Q: What does r²SCAN with HSE06 band edges give for an Y vacancy defect in YAg2GaS4 (P1, No. 1) (at (0.86, 0.08, 0.44) on Wyckoff site 1a, growth optimized to form this defect) (remark: further charges may be stable)?
A: The E_form at the VBM (q = +1) is 0.96 eV, the E_form at the VBM (q = -1) is 2.26 eV, the E_form at the VBM (q = -2) is 3.22 eV and the E_form at the VBM (q = -3) is 4.05 eV.

Q: What does r²SCAN with HSE06 band edges give for P incorporated on the S sublattice in GeS2 (I-42d, No. 122) (in the growth environment that most promotes this defect)?
A: The E_form at the VBM (q = +3) is -0.19 eV, the E_form at the VBM (q = +2) is 0.93 eV, the E_form at the VBM (q = +1) is 0.52 eV, the E_form at the VBM (q = 0) is 1.24 eV and the E_form at the VBM (q = -1) is 3.15 eV.

Task: estimate the r²SCAN+rVV10 with HSE06 band edges result for Re incorporated on the Mo sublattice in MoSeS (P-3m1, No. 164) (in the growth environment that most promotes this defect).
Answer: E_form at the VBM (q = +1) 0.13 eV, E_form at the VBM (q = 0) 1.00 eV and E_form at the VBM (q = -1) 2.27 eV

Task: estimate the r²SCAN with HSE06 band edges result for Si incorporated on the Al sublattice in ordered CuIn0.5Al0.5S2 (I-4, No. 82) (in the growth environment that most promotes this defect) (remark: further charges may be stable).
Answer: E_form at the VBM (q = +1) -0.65 eV, E_form at the VBM (q = -1) 3.87 eV and E_form at the VBM (q = -2) 6.43 eV